Computed values

Compound; Space group; Theory; Result
Ni₃AuZn₂; P4/mmm, #123; r2SCAN meta-GGA; "interband part of Im ε(ω) at a photon energy of 3 eV 7.7; interband part of Im ε(ω) at a photon energy of 5 eV 6.3"
Mn₄GaSe₈; F-43m, #216; r2SCAN meta-GGA; "elastic stiffness constant C11 72.5 GPa; elastic stiffness constant C12 40.3 GPa; elastic stiffness constant C44 32.7 GPa"
Ag3GaAl3; P63/m; r2SCAN meta-GGA; "mean Bader basin volume V_Bader of Ag 19.5 Å^3; mean Bader basin volume V_Bader of Ga 17.0 Å^3; mean Bader basin volume V_Bader of Al 13.7 Å^3"
Cs₂GaAcI₆; C2/m, #12; r2SCAN+rVV10; "average Cs Bader charge 0.85 e; average Ga Bader charge 0.58 e; average Ac Bader charge 2.02 e; average I Bader charge -0.72 e"
CaMgSe2; R-3m; r2SCAN meta-GGA; r2SCAN band gap without spin-orbit coupling 2.90 eV
Sr₃Rh₇Si₂; R-3m, #166; r2SCAN meta-GGA; "G 49.2 GPa; E 129 GPa; Poisson coefficient 0.32; mass per unit volume 7.99 g/cm^3; hydrostatic bulk modulus 117 GPa; universal anisotropy index A^U 0.34"
ordered ScMg₀.₅Zn₀.₅Pt₂; R-3m, #166; r2SCAN meta-GGA; "mean Bader basin volume V_Bader of Sc 9.5 Å^3; mean Bader basin volume V_Bader of Mg 5.2 Å^3; mean Bader basin volume V_Bader of Pt 23.5 Å^3; mean Bader basin volume V_Bader of Zn 11.7 Å^3"
Sc₂MnZn₃; P6₃/mmc, #194; r2SCAN meta-GGA; "interband part of Im ε(ω) at a photon energy of 0.5 eV 56; interband part of Im ε(ω) at a photon energy of 0.75 eV 39; interband part of Im ε(ω) at a photon energy of 1 eV 35; interband part of Im ε(ω) at a photon energy of 1.25 eV 30; interband part of Im ε(ω) at a photon energy of 1.5 eV 21; interband part of Im ε(ω) at a photon energy of 2 eV 14"
Na3SrNp2S6; C2/m; r2SCAN meta-GGA; enthalpy of formation -1.9 eV atom⁻¹
AlP₃N₃HBr₄Cl₆; P-1, #2; r2SCAN+rVV10 shifted to the HSE06 gap; "direct absorption onset at α = 1 μm⁻¹ 4.66 eV; theoretical absorption edge offset above E_g 0.02 eV; direct absorption onset at α = 10 μm⁻¹ 6.59 eV; direct optical absorption coefficient α at λ = 589 nm 0.00 per μm; ideal solar cell efficiency for a 0.5 μm thick absorber with direct absorption only 0.0 %"
AgSe₃; I4/mmm, #139; r2SCAN meta-GGA; "interband part of Im ε(ω) at a photon energy of 3 eV 1.4; interband part of Im ε(ω) at a photon energy of 5 eV 5.4"
W₂RhB₂; Immm, #71; r2SCAN meta-GGA; electronic density of states at the Fermi level N(E_F) 0.33 per eV per atom